Simulation summary

Within r2SCAN with half a core hole, an O atom (of a hydroxyl; neighbours Ga at 1.94 Å (which has 5 O), Zn at 2.03 Å (4 O); H at 0.968 Å; 0.97 Å from the defect) at interstitial H (charge +1; as a hydroxyl; nearest metals Ga at 2.5 Å, Zn at 2.5 Å, Zn at 2.6 Å, Zn at 2.7 Å and In at 2.8 Å) in amorphous In-Ga-Zn oxide (In:Ga:Zn = 1:1:4) (1 eV broadening, energy scale calibrated to ZnO's measured peak) (remark: such values missed their lab check; a learned potential made the glass) is found to have a rising-edge energy at 0.25 Mb in the O K-edge absorption spectrum of 533.84 eV, a centre of gravity of the oxygen K-edge X-ray absorption spectrum over 528–548 eV of 540.35 eV, an O K-edge XAS peak position (1st of 4 peaks) of 536.6 eV, an O K-edge NEXAFS peak energy (2nd peak out of 4) of 538.6 eV, an E_peak (O K-edge absorption, peak 3 of 4) of 541.7 eV and an O K-edge XAS peak position (4th of 4 peaks) of 543.9 eV.

ordinary Zn–O bond in the vicinity of the interface of amorphous HfO2 on amorphous InGaZn4O7 (0.2 Å into the amorphous HfO2 from interface 1, total charge 0, reaction: among the atoms of Zn-O + H2O, a step that breaks O-Hf and O-H and forms Ga-O, Zn-O, Zn-O, O-Hf and O-H) was studied in HISS (remark: one path at one site in one model; an end point may not be fully relaxed; the products have a lower arrangement; not checked against measurements), where its E_FS relative to neutral site + H2O(g) equals 0.45 eV.

Within PBE0-D3(BJ)/SMD//B3LYP-D4 with no outer waters and a literature proton hydration energy, the aqueous equilibrium [MoO3Cl]⁻ + Cl⁻ + H2O + H⁺ ⇌ [MoO2Cl2(OH)(H2O)]⁻ (remark: not checked against measurements, and ωB97M-V/SMD's mean absolute error on binding constants is 8.1 log units) is found to have a log10 equilibrium constant (25 °C) of 1.4.

tetragonal YC2 (I4/mmm) was studied in LAK (remark: not checked against measurements), where its resistivity–mean free path product for transport along a, constant-λ approximation equals 12.7 ×10⁻¹⁶ Ω m², its resistivity–mean free path product for transport along c, constant-λ approximation equals 8.12 ×10⁻¹⁶ Ω m² and its ρλ averaged over directions at constant λ equals 10.7 ×10⁻¹⁶ Ω m².